At the DD-PBE0 on HSE06 geometries level, a substitutional scandium impurity at the aluminum site in sapphire (Al2O3) (charge +1, spin 1/2, about C1 symmetry, nucleus: Al with 6 O at 1.82 to 2.01 Å, 2.01 Å from the atom with the most spin) shows a ²⁷Al CQ of 3.89 MHz and a Voronoi atomic spin population ρ of -0.005 electrons.